At the DD-r2SCAN level, the Va<sub>C</sub>–Va<sub>C</sub> complex in 4H-SiC (P6<sub>3</sub>mc, no. 186) (kk configuration on C sites, total magnetic moment 1 μ_B for q = -1 and 0 μ_B for q = -2) shows a mass-weighted lattice relaxation ΔQ between the -1 and -2 charge states of 2.03 amu^½ Å and a maximum atomic displacement between charge states -1 and -2 of 0.25 Å.
According to DFT-HSE06, the Sc<sub>Ga</sub>–Va<sub>Ga</sub> complex in GaN (total magnetic moment 2 μB for q = -1 and 1 μB for q = -2) has a mass-weighted lattice relaxation ΔQ between the -1 and -2 charge states of 1.72 amu^½ Å and a maximum atomic displacement between charge states -1 and -2 of 0.10 Å.
According to DD-r2SCAN, S on O's site in monoclinic HfO2 (P21/c) (on the O site with 3 Hf neighbours at a mean 2.08 Å, net spin 0 μB at charge +8 and 1 μB at charge +7) (remark: it has rearranged away from the named sites; the same atoms are lower as another defect; one charge is never the lowest (negative U); an unsure charge correction) has a mass-weighted lattice relaxation ΔQ between the +8 and +7 charge states of 5.86 amu^½ Å and a maximum atomic displacement between charge states +8 and +7 of 0.68 Å.
According to DFT-r2SCAN, a K<sub>i</sub> center in alpha-quartz SiO<sub>2</sub> (total spin moment of 1 μB in the 0 charge state and 0 μB in the -1 charge state, with a metastable structure in the -1 charge state) (remark: one charge is never the lowest (negative U)) has a mass-weighted lattice relaxation ΔQ between the 0 and -1 charge states of 3.77 amu^½ Å and a maximum atomic displacement between charge states 0 and -1 of 0.28 Å.
At the DD-r2SCAN level, a H<sub>i</sub> center in β-Si<sub>3</sub>N<sub>4</sub> (total spin moment of 0 μB in the +1 charge state and 1 μB in the 0 charge state, with a metastable structure in the 0 charge state) (remark: one charge is never the lowest (negative U)) shows a mass-weighted lattice relaxation ΔQ between the +1 and 0 charge states of 2.05 amu^½ Å and a maximum atomic displacement between charge states +1 and 0 of 0.19 Å.
According to DD-r2SCAN, an Au<sub>Si</sub> center in Si (total magnetic moment 2 μB for q = +1 and 1 μB for q = 0) (remark: the spin is unsure) has a mass-weighted lattice relaxation ΔQ between the +1 and 0 charge states of 2.11 amu^½ Å and a maximum atomic displacement between charge states +1 and 0 of 0.11 Å.
At the DFT-r2SCAN level, F on C's site in C (Fd-3m) (net spin 2 μB at charge -1 and 1 μB at charge -2) (remark: one charge would lose its carrier to a band) shows a mass-weighted lattice relaxation ΔQ between the -1 and -2 charge states of 0.47 amu^½ Å and a maximum atomic displacement between charge states -1 and -2 of 0.10 Å.
At the DFT-r2SCAN level, a vacancy of Ga next to interstitial H in InGaZnO4 (P2/m) (with its cations ordered, net spin 1 μB at charge -1 and 0 μB at charge -2) (remark: one charge is never the lowest (negative U)) shows a mass-weighted lattice relaxation ΔQ between the -1 and -2 charge states of 1.50 amu^½ Å and a maximum atomic displacement between charge states -1 and -2 of 0.12 Å.
According to DD-r2SCAN, interstitial Ir in alpha-Al2O3 (R-3c) (net spin 1 μB at charge 0 and 0 μB at charge -1, in a metastable form at charge 0) (remark: one charge is never the lowest (negative U)) has a mass-weighted lattice relaxation ΔQ between the 0 and -1 charge states of 6.49 amu^½ Å and a maximum atomic displacement between charge states 0 and -1 of 0.42 Å.
According to HISS, Cr on Ge's site in diamond-cubic Ge (Fd-3m) (net spin 2 μB at charge 0 and 3 μB at charge -1) (remark: may be a broken-symmetry spin state) has a mass-weighted lattice relaxation ΔQ between the 0 and -1 charge states of 3.15 amu^½ Å and a maximum atomic displacement between charge states 0 and -1 of 0.15 Å.